First-principles data

* W3GeSi2 (P4/mmm, tetragonal): TM D(E) averaged from about 0.2 eV below to about 0.2 eV above EF 0.947 states/eV per atom